First-principles data

Compound	Space group	Case	Functional	Energy ħω of the lower of the two He modes transverse to the diffusion path (frozen lattice) [meV]	Energy ħω of the higher of the two He modes transverse to the diffusion path (frozen lattice) [meV]
CuAl2	I4/mcm	He migration by the interstitial mechanism, at the highest saddle for diffusion in three dimensions, He next to 4 Al and 2 Cu	r²SCAN	48	64
TiN (titanium mononitride)	Fm-3m	diffusion of interstitial helium, highest-energy TS for 3D migration, He coordination: 2 Ti + 2 N	r²SCAN	101	140